First-principles data

We ran DFT-r2SCAN on Cs3Ca4F12 in Im-3m and found that its ΔHf is -3.55 eV atom⁻¹.
We ran DFT-r2SCAN on PdAg4Au in C2/m and found that its ΔHf is -0.09 eV atom⁻¹.
When Y8Si3Te3S in R-3m is calculated with r2SCAN+rVV10, the ΔHf is -1.32 eV atom⁻¹.
We ran DFT-r2SCAN on ScPd7As2 in I4/mmm and found that its ΔHf is -0.60 eV atom⁻¹.
We ran r2SCAN+rVV10 on C16H15N5O in P-1 and found that its ΔHf is -0.01 eV atom⁻¹.
We ran r2SCAN+rVV10 on CeEuTe4 in P4mm and found that its ΔHf is -1.45 eV atom⁻¹.
When ZrIr2 in I41/amd is calculated with DFT-r2SCAN, the ΔHf is -0.86 eV atom⁻¹.
When La6SbTe3S2 in C2/m is calculated with r2SCAN+rVV10, the ΔHf is -1.98 eV atom⁻¹.
We ran r2SCAN+rVV10 on CuAl5Te8 in C2 and found that its ΔHf is -0.49 eV atom⁻¹.
When MnNi4In in F-43m is calculated with DFT-r2SCAN, the ΔHf is -0.13 eV atom⁻¹.
When In2Sn2Bi in I4/mmm is calculated with r2SCAN+rVV10, the ΔHf is 0.10 eV atom⁻¹.
When CeU2Se6 in C2/m is calculated with r2SCAN+rVV10, the ΔHf is -1.56 eV atom⁻¹.
When Ca3ZnAl in Cmcm is calculated with DFT-r2SCAN, the ΔHf is -0.19 eV atom⁻¹.
When LiBe2AlTe4 in I-42m is calculated with r2SCAN+rVV10, the ΔHf is -0.60 eV atom⁻¹.
We ran DFT-r2SCAN on SrCoNi2 in R-3m and found that its ΔHf is 0.01 eV atom⁻¹.
When CsBiBe2Cl8 in R-3 is calculated with r2SCAN+rVV10, the ΔHf is -1.67 eV atom⁻¹.
When La4Co3Ge8 in Pmm2 is calculated with DFT-r2SCAN, the ΔHf is -0.66 eV atom⁻¹.
When InIr2Te3 in P-3m1 is calculated with r2SCAN+rVV10, the ΔHf is -0.23 eV atom⁻¹.
When Ba8AgAu2N in Cmmm is calculated with DFT-r2SCAN, the ΔHf is -0.42 eV atom⁻¹.
When RbNpVBr6 in P-31c is calculated with r2SCAN+U+rVV10, the ΔHf is -1.67 eV atom⁻¹.
We ran DFT-r2SCAN on Ba3Pb(SO4)4 in Pm and found that its ΔHf is -2.23 eV atom⁻¹.
When CsKPbO3 in C2/c is calculated with DFT-r2SCAN, the ΔHf is -1.38 eV atom⁻¹.
When Sr2ZnIn8 in P4/mmm is calculated with DFT-r2SCAN, the ΔHf is -0.29 eV atom⁻¹.
When Sc6MnAs2 in P-62m is calculated with DFT-r2SCAN, the ΔHf is -0.78 eV atom⁻¹.